Simulation summary

With RPBE-D3//r²SCAN+rVV10, we obtain for InCl3 adsorbed on bare Si(100), with buckled dimers (p(2×2)) (coverage 0.85 per nm², reacted: split into In (on Si) and 3 × Cl (on Si), 3 In-Cl bonds opened) (remark: the same calculation in r2SCAN+rVV10 missed its lab check; counts from the monomer, though the vapour can be largely dimers; other products may be lower) a reactive chemisorption energy, gas-phase reference (negative = exothermic) of -4.35 eV.
Calculations on a Zr atom (bonded to 7 O at 1.99 to 2.53 Å; 1.1 Å into the orthorhombic Hf0.5Zr0.5O2 from the interface) in a stack of orthorhombic Hf0.5Zr0.5O2(100) on amorphous Al2O3 with PBEsol ΔSCF on HSE06 geometries (remark: atoms' shifts narrowly missed their lab check; one small model of the interface; the alloy is an ordered stand-in) yield a ΔE_B(Zr 3d) relative to the average in the orthorhombic Hf₀.₅Zr₀.₅O₂ interior of -0.06 eV, an initial-state part of the Zr 3d shift (relative to the mean line inside the orthorhombic Hf0.5Zr0.5O2) of -0.14 eV and a final-state (screening) part of the Zr 3d shift (relative to the mean line inside the orthorhombic Hf0.5Zr0.5O2) of 0.08 eV.